| compound | case | experiment | method | remark | result |
|---|---|---|---|---|---|
| indium phosphide | Mn atom occupying an In lattice site (Mn$_\text{In}$), net spin 4 μB at charge 0 and 5 μB at charge -1 | InP (F-43m): defect level above the valence band 0.22 eV (for Mn, acceptor (-/0), substitutional on cation site), defect level above the valence band 0.21 eV (for Mn, acceptor, substitutional, temperature-dependent resistivity) | DD-r²SCAN | depends on the cell's size | trap level E$_t$ − E$_v$ (0/-) 0.25 eV; trap depth E$_c$ − E$_t$ (0/-) 1.23 eV |
| encounter complex in the gas-phase protolytic reaction of Ga(CH$_3$)$_2$F with HF yielding Ga(CH$_3$)F$_2$ and CH$_4$ | singlet | - | ωB97X-D3(BJ) | - | molar entropy at 298 K and 1 bar referenced to the isolated reactants -130.5 J/(mol K); fluorine–hydrogen interatomic distance for the additional bond joining the reactants 1.52 Å; F-H Mayer bond order (extra bond between the reactants) 0.17; Hirshfeld charge of the first reactant fragment -0.01 e |